gaseous GaMe2(SiMe3)⁻, doublet, anion of: dimethyl(trimethylsilyl)gallium / ωB97X-D3(BJ) / zero-point energy 4.929 eV
gas-phase ion-pair formation e⁻ + disilazane → SiH3NH⁺ (rearranged) + SiH3⁻ + e⁻ / B2GP-PLYP-D3(BJ)//ωB97X-D3(BJ) (remark: not checked against measurements) / thermochemical threshold energy at 0 K 9.16 eV
gaseous SiCl3(OSiMe3)⁻, doublet, anion of: trichloro(trimethylsiloxy)silane / ωB97X-D3(BJ) / Hirshfeld charge on the central Si atom 0.23 e / least positive Hirshfeld charge on one Cl atom -0.34 e / most positive Hirshfeld charge on one Cl atom -0.23 e / Hirshfeld charge on the trimethylsiloxo ligand -0.35 e / Hirshfeld spin population on the central Si atom 0.54 / lowest Hirshfeld spin population on one Cl atom 0.06
zinc-blende GaAs [F-43m], C on As's site, charge -1, no free-carrier scattering, 1e20 defects/cm³ / PBEsol (partly with r2SCAN force constants) + T-matrix and Boltzmann transport (remark: the same calculation in r2SCAN missed its lab check on dopants that give free carriers) / lattice thermal conductivity at 300 K (with only the defect's mass change) 31.3 W/(m K)
pristine iridium (111) substrate, B atom (bonded to 3 H, and to 3 Ir of the surface) of intact adsorbed BH3, surface coverage 0.98 nm⁻² / RPBE ΔSCF on r2SCAN+rVV10 geometries (remark: not checked against measurements; at best metastable, as a reacted form is lower) / core-level B 1s binding-energy shift (relative to B bonded to 3 H in gaseous BH3, after adding the adsorbate-free surface's work function) -3.43 eV
bare Ru(0001), Cl atom (bonded to Hf) of intact adsorbed HfCl4, coverage 0.99 per nm² / PBEsol ΔSCF on r2SCAN+rVV10 geometries (remark: its lab check passed, but had no case like this) / core-level Cl 2p3/2 binding energy (from the Fermi level, calibrated to one measured line) 198.27 eV
amorphous InGaZnO_x (In/Ga/Zn molar ratio 4/2/3), O atom (bonded to 1 In and 2 Ga; 2.85 Å from the defect) at interstitial H (charge -1; as a hydroxyl; nearest metals Zn at 2.3 Å, Ga at 2.5 Å, Zn at 2.6 Å, In at 2.8 Å and Zn at 2.9 Å) / r2SCAN (remark: such values missed their lab check; a learned potential made the glass; it may ionize in a larger cell; metals trap two of the electrons, and in HSE06 such forms are almost never as stable as charge +1; includes a lasting rearrangement of the glass) / quadrupole coupling C_Q of ¹⁷O 6.03 MHz / field-gradient asymmetry η 0.57
Si (Fd-3m) with B on 0.463% of the Si sites (2.3×10²⁰ cm⁻³), periodic array of neutral dopants, at the undoped r2SCAN lattice, no spin-orbit coupling / TASK on r2SCAN geometries (remark: the same calculation in HSE06 missed its lab check) / optical effective mass (undoped host with as many holes in rigid bands) 0.305 m_e / unscreened plasma energy (undoped host with as many holes in rigid bands) 1.02 eV